Computed values

Q: What does PBEsol on HSE06 geometries give for a substitutional Au impurity at the Al site (Au_Al) in α-alumina [R3̄c] (charge +1, spin 1/2, about C1 symmetry, nucleus: O with 3 Al at 1.84 to 2.00 Å and 1 Au at 2.16 Å, 2.16 Å from the atom with the most spin)?
A: The isotropic hyperfine interaction with the oxygen-17 nucleus is -61.7 MHz, the ¹⁷O anisotropic HFCC A_aniso (A∥ = A_iso + 2A_aniso) is -37.0 MHz and the spin density integrated over the atom's Voronoi cell is 0.220 electrons.

Q: What does HSE06 on r2SCAN+rVV10 geometries give for γ-InSe in space group R3m with As on 3.12% of its Se sites, N(As) = 5.3×10²⁰ cm⁻³ (bulk layered crystal, periodic array of neutral dopants, site beside 3 In (in its layer's lower half, along z), at the undoped r2SCAN+rVV10 lattice, site symmetry 3m, no spin-orbit coupling) (remark: not checked against measurements; another form is close in energy, and other methods may prefer it)?
A: The dopant-induced VB edge shift (host-core reference) is 0.204 eV, the fraction of spectral weight preserved at the valence band edge is 87 %, the As contribution to the valence band maximum is 8.9 %, the doping-induced conduction band edge shift (aligned at the host cores) is 0.056 eV, the fraction of spectral weight preserved at the conduction band edge is 99 % and the fraction of the conduction band edge state on arsenic is 1.2 %.

Task: estimate the PBEsol on HSE06 geometries result for interstitial C (charge +2; 0.9 Å into the 4H-SiC from the interface; nearest its centre are C at 0.0 Å, C at 1.5 Å and C at 1.5 Å) in a stack of 4H-SiC(11̄00) with an overlayer of SiO₂ (remark: atoms' shifts narrowly missed their lab check; one small model of the interface; includes a wider rearrangement of the stack; atoms move off their sites).
Answer: defect-induced C 1s XPS binding energy shift in the initial-state approximation for an atom located 1.5 Å from the center of the defect, ranked 3rd of the 3 types there in descending order of value 1.10 eV, initial-state ΔBE(C 1s) due to the defect (single atom, 2nd highest ΔBE of 3 site types 1.5 Å from defect center) 2.00 eV, initial-state C 1s core-electron binding energy shift (ΔCEBE) induced by the defect on one atom lying 1.5 Å from its centre, the highest in value of 3 classes at that radius 2.31 eV, initial-state Si 2p binding energy shift due to the defect, for a single atom 2.4 Å from the defect centre 2.69 eV, defect-induced Si 2p core-level binding energy shift (initial-state approximation, mean of 2 atoms at 2.6 Å from the defect centre) 1.06 eV and initial-state O 1s binding energy shift due to the defect, for a single atom 2.6 Å from the defect centre 2.23 eV

Q: What does HSE06 give for the Si–Nb complex (Si_Hf–Nb_Hf) in monoclinic hafnium oxide (charge -2, spin 1/2, about C1 symmetry, nucleus: Si with 3 O at 1.65 to 1.70 Å, part of the defect, 3.71 Å from the atom with the most spin) (remark: may be spin-contaminated; the isotropic part lacks core polarization)?
A: The isotropic HFCC of ²⁹Si is 1674 MHz and the anisotropic ²⁹Si hyperfine constant b (A∥ = a + 2b) is 60.4 MHz.

Task: estimate the rev-vdW-DF2 result for SiH₄ on acac-precovered Rh(211) (1.7 acac/nm²) (1.78 nm² cell, acac: acetylacetonate) (remark: an adsorbed state may be short-lived; only a state on top of the layer, and a chemisorbed one may have been missed; it may split as it lands).
Answer: adsorbate net charge from Bader charge analysis 0.01 e, Δφ on adsorption 0.13 eV and highest harmonic vibrational frequency of the adsorbate 2217 cm^-1

Q: What does r2SCAN+rVV10//rev-vdW-DF2 give for SiH₃CH₃ adsorbed on Co/Si-terminated CoSi(100) precovered with 0.6 iPr-dad per nm² (1.56 nm² cell, iPr-dad: 1,4-diisopropyl-1,4-diazabutadiene) (remark: the same calculation in rev-vdW-DF2 missed its lab check on clean surfaces; the energy of spin polarization is rev-vdW-DF2's; an adsorbed state may be short-lived; it may split as it lands; the slab's lower magnetic state isn't used)?
A: The E_ads (negative if bound) is -1.45 eV.

Q: What does r2SCAN give for an O atom (bonded to 2 Ga and 1 Zn; 3.58 Å from the defect) at interstitial H (charge +1; as a hydroxyl; nearest metals Ga at 2.4 Å, Ga at 2.4 Å, Ga at 2.8 Å, Zn at 2.9 Å and Ga at 3.0 Å) in amorphous gallium zinc oxide with an atomic Ga:Zn ratio of 5:1 (remark: not checked against measurements; a learned potential made the glass; without the cell's charged background, about 0.2 eV higher per unit of positive charge; with the core hole its sign may differ)?
A: The O 1s binding energy shift in the initial-state approximation, relative to the O mean in the pristine film is 0.16 eV and the change in the atom's initial-state O 1s binding energy on introducing the defect is 0.16 eV.

Task: estimate the r2SCAN+rVV10 result for one Ca atom on suspended single-layer 1H-WSe₂ with a vacancy cluster of one W plus three nearest-neighbour Se atoms, cut from the top face (where it lands from above, in a periodic sheet of 77 atoms).
Answer: highest occupied level relative to vacuum on the atom side -5.02 eV and ε_LUMO relative to E_vac on the atom's side -4.44 eV